Task: estimate the r²SCAN result for Li7Ni3 (space group C2/m) (on the lattice of Pd7Ni3).
Answer: mean density of states in a window of roughly ±0.2 eV centred on E<sub>F</sub> 0.476 states/eV per atom

Task: estimate the SOGGA11 result for Cu2GaMnSe4 (space group Aem2) (remark: not the ground state).
Answer: total magnetic moment per atom 0.5 Bohr magnetons per atom

Q: What does DFT-LDA give for Rb<sub>3</sub>OsS<sub>4</sub> (space group I4/mmm)?
A: The mean density of states in a window of roughly ±0.2 eV centred on E<sub>F</sub> is 0.866 states/eV per atom and the largest atomic spin magnetic moment is 0.000 μ_B.

Task: estimate the GGA-PBEsol result for Mn<sub>3</sub>Co<sub>4</sub>Sn (space group P4/mmm).
Answer: E<sub>form</sub> 0.0 eV atom⁻¹

Task: estimate the PBEsol+SOC result for PuRuB<sub>4</sub> (space group Cmmm) (remark: not the ground state).
Answer: mean density of states in a window of roughly ±0.4 eV centred on E<sub>F</sub> 0.846 states/eV per atom, largest atomic spin magnetic moment 3.921 μ_B and maximum absolute site-resolved orbital moment m<sub>orb</sub> 2.091 μ_B

Q: What does GGA-PBEsol give for ordered Ta<sub>0.125</sub>Nb<sub>0.875</sub> (space group Immm)?
A: The V/N is 18 Å3/atom.

Q: What does HSEsol give for Hf<sub>3</sub>B<sub>4</sub> (space group Immm) (at 10 GPa)?
A: The V/N is 11 Å3/atom.

Q: What does HSE give for CuZn (space group Pmmn) (remark: doubtful: it relaxed to a cell whose proportions differ from the given one's by over 8%)?
A: The E<sub>form</sub> is -0.1 eV atom⁻¹.
In experiments on CuZn (Pm-3m), the formation enthalpy is -23 kJ/mol, or -0.12 eV/atom.

Task: estimate the PBE0-1/3 result for Cu<sub>4</sub>CdSi<sub>2</sub>S<sub>7</sub> (space group C2).
Answer: calculated E<sub>g</sub>^dir 3.844 eV

Q: What does SG4 give for Ag<sub>3</sub>PSe<sub>4</sub> (space group P-43m)?
A: The VRH Poisson's ratio is 0.415, the isotropic aggregate V<sub>P</sub> is 3.493 km s⁻¹, the shear sound speed (polycrystalline) is 1.333 km s⁻¹ and the θ<sub>D</sub> from elastic constants is 155.4 K.

Q: What does r2SCAN+rVV10 give for VTi<sub>5</sub>ZrN<sub>7</sub> (space group R3m) (remark: doubtful: it includes the strain energy of another functional's geometry)?
A: The E<sub>form</sub> is -1.9 eV atom⁻¹.

Task: estimate the GGA-PBEsol result for MgV<sub>2</sub>O<sub>5</sub> (space group Cmcm) (+3.38% shear strain between [001] and [100]).
Answer: largest atomic spin magnetic moment 0.983 μ_B, total energy per atom referenced to zero strain 3.481 meV/atom and tangential stress 2.618 GPa